{"formula": "CoPdNi", "sg": "C2/m", "xc": "PET-OMat-S (machine-learned potential)", "bulk elastic modulus [GPa]": 178}
{"formula": "BaO2", "sg": "#64", "case": "S substitutional on O (site 1 of 2), 1/16 substitution", "xc": "DD-RSH-CAM", "computed largest spacing between adjacent energy levels near the Fermi level [eV]": 5.724, "computed energy separation between the highest filled and lowest empty states [eV]": 5.724}
{"formula": "BaSrGa4O8", "sg": "Imm2", "case": "Pb substituting for Ga, 1 in 8", "xc": "MS1", "cell spin magnetic moment [μB]": 1, "highest spin magnetic moment among all atomic sites [μB]": 0.215}
{"formula": "TiAlTa2C4", "sg": "#10", "case": "neutral vacancy on the Ta sublattice (site 2 of 2), 32-atom host supercell, chemical potentials taken from the elemental phases", "xc": "PET-OMAD-S (machine-learned potential)", "formation enthalpy [eV]": 7.04}
{"formula": "Zr2Sn3S7Se3", "sg": "#8", "case": "isolated sheet, layer number N = 1", "xc": "HSE06+D3", "computed Eg [eV]": 1.70}
{"formula": "U2TlSe6", "sg": "#71", "xc": "LDA", "magnetic moment per atom [μ_B/atom]": 0.39}
{"formula": "Hf3Zr2C2N3", "sg": "#107", "xc": "HSE06", "electronic density of states near the Fermi level (within about 0.4 eV) [states/eV per atom]": 0.211}
{"formula": "Ba2Pt3AuGa4", "sg": "#115", "case": "Ir substitutional on Pt (4-fold site), 1/12 substitution", "xc": "HSE06", "electronic density of states near the Fermi level (within about 0.4 eV) [states/eV per atom]": 0.460}